r²SCAN on HSE06 geometries run on Si, complex formed by a substitutional C impurity and a substitutional Sb impurity, charge 0, spin 1/2, about C3v symmetry, nucleus: Si with 4 Si at 2.36 Å, 8.08 Å from the atom with the most spin, mean of 3 alike (remark: the isotropic part lacks core polarization) finished: Fermi-contact hyperfine coupling a for silicon-29 = -21.1 MHz, axial component b of the ²⁹Si hyperfine tensor (A∥ = a + 2b) = -1.19 MHz